Calculated properties

Q: What does DFT (r2SCAN) give for In on Hf's site next to Sr on Hf's site in monoclinic HfO2 in P21/c?
A: The metastable triple acceptor level (2−/3−) above E_v is 1.01 eV.